First-principles data

Q: What does r2SCAN+U shifted to the HSE06 gap give for KCe(SO4)2 (P-1, No. 2)?
A: The index of refraction at 589 nm along a principal axis tilted 26° from b is 1.61, the refractive index n at 39° from [100] (λ = 589 nm) is 1.64 and the RI at 589 nm (42° from the c axis) is 1.64.

Task: estimate the r2SCAN+rVV10 result for TlLaSiSe4 (P21/m, No. 11).
Answer: mean net atomic charge of Tl from Bader analysis 0.64 e, mean net atomic charge of La from Bader analysis 1.87 e, mean net atomic charge of Si from Bader analysis 2.24 e and mean net atomic charge of Se from Bader analysis -1.19 e

Task: estimate the r2SCAN+U result for Sr3CoPtO6 (C2/c, No. 15).
Answer: Curie–Weiss temperature -1.7 K

Task: estimate the r2SCAN+rVV10 result for Rb3MnSc3Te8 (R-3m, No. 166).
Answer: local magnetic moment on Mn 3.95 μ_B

Q: What does DFT-r2SCAN give for BaW2O6(TeO3) (Pnma, No. 62)?
A: The average atomic basin volume of barium from Bader analysis is 23.0 Å^3, the average atomic basin volume of tungsten from Bader analysis is 9.1 Å^3, the average atomic basin volume of tellurium from Bader analysis is 17.2 Å^3 and the average atomic basin volume of oxygen from Bader analysis is 14.7 Å^3.

Task: estimate the DFT-r2SCAN result for BaPd3Sn2 (P6/mmm).
Answer: Ba 5p orbital occupancy per atom 6.0, mean energy of the filled barium 5p states measured from the Fermi level -14.21 eV, Pd 4d orbital occupancy per atom 9.4, mean energy of the filled palladium 4d states measured from the Fermi level -3.29 eV, Sn 5s orbital occupancy per atom 1.5 and mean energy of the filled tin 5s states measured from the Fermi level -8.07 eV

Task: estimate the r2SCAN+rVV10 result for C5H9NOS (P21/c, No. 14).
Answer: valence-band separation E_v1 − E_v2 0.00 eV

Q: What does DFT-r2SCAN give for HoCu2Ge2 (I4/mmm, No. 139)?
A: The average atomic basin volume of holmium from Bader analysis is 16.4 Å^3, the average atomic basin volume of copper from Bader analysis is 13.9 Å^3 and the average atomic basin volume of germanium from Bader analysis is 19.1 Å^3.

Q: What does DFT-r2SCAN give for Ti2Ni2Sb (P4/mbm) (remark: metallic, and in good metals electrons carry most of the heat)?
A: The ratio of bulk to shear moduli (K/G) is 2.57, the longitudinal acoustic velocity is 5.58 km s⁻¹, the transverse sound velocity is 2.82 km s⁻¹, the average sound velocity is 3.16 km s⁻¹, the Debye temperature is 383 K and the minimum lattice thermal conductivity κ_min is 1.0 W/(m·K).

Q: What does DFT-r2SCAN give for Sr2MnRh3Ge4 (P-4m2)?
A: The abs(C_Q) for Mn is 27.0 MHz and the highest pure quadrupole resonance frequency of manganese is 8.11 MHz.

Q: What does r2SCAN+U shifted to the HSE06 gap give for CrGeNbO6 (P42nm, No. 102)?
A: The refractive index in the long-wavelength limit is 2.20, the ε_∞ is 4.86, the real refractive index (589 nm) is 2.27, the birefringence in the long-wavelength limit is 0.142, the Δn at 589 nm is 0.149 and the V_d is 24.

Q: What does DFT-r2SCAN give for Hf2Mn2Ga (P4/mbm)?
A: The N(E_F) including spin-orbit coupling is 0.61 per eV per atom.

Task: estimate the r2SCAN+U result for Rb3ThU2O9 (P3m1).
Answer: cell volume per atom 16.9 A^3/atom

Q: What does DFT-HSE06 give for NbC2H6SeCl5 (Cmc21)?
A: The calculated E_g is 2.59 eV.

Task: estimate the DFT-r2SCAN result for Mg3Au4Zn2 (C2/m, No. 12).
Answer: cell volume per atom 16.9 A^3/atom

Task: estimate the r2SCAN+rVV10 shifted to the HSE06 gap result for BaSeS (Cmcm, No. 63).
Answer: refractive index n_a at 589 nm 2.22, real part of the refractive index for E ∥ b at 589 nm 2.87 and RI at 589 nm (along c) 2.61

Task: estimate the r2SCAN+U+rVV10 result for Rb2AgMnBr5 (Cmc21).
Answer: cell volume per atom 31.0 A^3/atom

Q: What does DFT-r2SCAN give for Ca2CuAu3Sn4 (P-4m2, No. 115)?
A: The cell volume per atom is 23.5 A^3/atom.

Q: What does DFT-r2SCAN give for Ba2MgPd3Sn4 (P-4m2, No. 115)?
A: The plasma frequency is 4.24 eV, the root mean square (RMS) electron velocity on the Fermi surface is 5.86 ×10⁵ m/s, the ρ_0λ product is 16.6 ×10⁻¹⁶ Ω m², the minimum plasma energy ħω_p is 2.99 eV, the ħω_p (max) is 4.75 eV and the resistivity × MFP along the best axis is 13.4 ×10⁻¹⁶ Ω m².

Q: What does DFT-r2SCAN give for CuAu-type NbIr?
A: The imaginary dielectric function ε_2 (interband only) at 3 eV is 28 and the imaginary dielectric function ε_2 (interband only) at 5 eV is 14.

Q: What does r2SCAN shifted to the HSE06 gap give for Na6SbO5I (F-43m, No. 216)?
A: The energy at which direct absorption first reaches 10 per micrometre is 4.14 eV, the absorption coefficient at 589 nm from direct transitions is 0.00 per μm and the η_max of an ideal 0.5 μm thick solar cell (direct transitions only) is 4.5 %.

Task: estimate the DFT-r2SCAN result for La14Co3Pt6 (P3m1, No. 156).
Answer: first-neighbor distance r(La–Co) 2.36 angstrom and first-neighbor distance r(La–Pt) 2.90 angstrom

Task: estimate the r2SCAN+rVV10 result for KCaAsO4·8H2O (Amm2, No. 38).
Answer: average atomic basin volume of potassium from Bader analysis 19.1 Å^3, average atomic basin volume of calcium from Bader analysis 11.7 Å^3, average atomic basin volume of hydrogen from Bader analysis 1.8 Å^3, average atomic basin volume of arsenic from Bader analysis 8.3 Å^3 and average atomic basin volume of oxygen from Bader analysis 17.5 Å^3

Q: What does DFT-r2SCAN give for UCu4Ag (F-43m)?
A: The U 6d partial density of states at the Fermi level per eV per U atom is 0.74, the U 5f partial density of states at the Fermi level per eV per U atom is 1.82, the Cu 3d partial density of states at the Fermi level per eV per Cu atom is 0.11 and the Ag 4d partial density of states at the Fermi level per eV per Ag atom is 0.036.